* Hf₄NbC₄ (I4/m): r²SCAN ħω_p 3.81 eV, RMS Fermi velocity 3.99 ×10⁵ m/s, resistivity–mean free path product (ρλ) 15.2 ×10⁻¹⁶ Ω m², lowest plasma frequency ωp 3.33 eV, ħω_p (max) 4.03 eV, resistivity scaling figure of merit ρλ for the best axis 14.6 ×10⁻¹⁶ Ω m²
* PdAgAu₂ (P4/mmm): r²SCAN closest Au–Au contact distance 2.87 Å, Pd–Ag nearest-neighbor distance 2.87 Å
* TiWCr (I4mm): r²SCAN EFG Vzz (Cr) 0.74 ×10²¹ V/m², asymmetry parameter η of the Cr EFG tensor 0.00, Cr NQCC (absolute value) 2.70 MHz, highest Cr NQR frequency 1.35 MHz
* PbMn₂SnO₆ (R3): r2SCAN+U hole effective mass mh* in the (001) plane 2.5 m_0, mh* (∥ c) 2.7 m_0